DFT results

Formula & Case & Functional & Remark & Molecular adsorption energy (negative if bound) [eV] \\
\hline
non-crystalline SiO$_{2}$ with 4.1 surface OH groups per square nanometer & MoCl5 adsorbed on a full inhibitor layer of pivalic acid (bound by tBuCOOH + OH* → C5H9O2* + H2O; 2.8 per nm²), less one molecule per cell,, 1.45 nm² cell & rev-vdW-DF2//r²SCAN+rVV10 & not checked against measurements; one patch of a glass that a learned potential made; the slab has a lower form & -0.87 \\